When the reaction HfCl4 → HfCl3* + Cl* at a full inhibitor layer of butanethiol (bound by BuSH → C4H9S* + H*; 0.7 per nm²) on amorphous SiO$_2$ after drying, with exposed, strained Si and a free OH coverage of 1.4 per nm² (A = 1.45 nm² per cell) is calculated with HSE06-D3(BJ)//r2SCAN+rVV10 (remark: not checked against measurements; from a constrained structure, not a true saddle; one patch of a glass that a learned potential made; the slab has a lower form), the ΔE$_{TS}$ (vs. separated reactants) is -1.09 eV, the activation energy E$_a$ referenced to the adsorbed state is 0.02 eV and the transition-state energy difference between the inhibited and uninhibited surfaces (inhibited − uninhibited, each at its best site) is 0.00 eV.
When the reaction HfCl4 → HfCl3* + Cl* at a full inhibitor layer of hexanethiol (bound by HexSH → C6H13S* + ½ H2; 5.7 per nm²), less one molecule per cell, on bare Ru(0001) surface (A = 1.57 nm² per cell) is calculated with optB88-vdW//r2SCAN+rVV10 (remark: not checked against measurements; the inhibitors move aside, over an unknown barrier; the top may be a constrained point on the way into the layer), the ΔE$_{TS}$ (vs. separated reactants) is 0.46 eV and the transition-state energy difference between the inhibited and uninhibited surfaces (inhibited − uninhibited, each at its best site) is 2.71 eV.
When the reaction [C2H3O2]* + Ru(EtCp)(NC4H4) → EtCp* + [C2H3O2]Ru(NC4H4) (Ru(EtCp)(NC4H4) = (ethylcyclopentadienyl)(pyrrolyl)ruthenium) at a full inhibitor layer of acetic acid (bound by AcOH + NH2* → C2H3O2* + NH3; 4.3 per nm²) on amorphous Si$_3$N$_4$ with surface densities of 4.3 NH$_2$ and 4.3 NH per nm² (A = 1.16 nm² per cell) is calculated with r2SCAN+rVV10 (remark: not checked against measurements; from a constrained structure, not a true saddle; its edge-sharing tetrahedra may be unusually reactive; one patch of a glass that a learned potential made; the slab has a lower form), the ΔE$_{TS}$ (vs. separated reactants) is 4.70 eV and the activation energy E$_a$ referenced to the adsorbed state is 5.56 eV.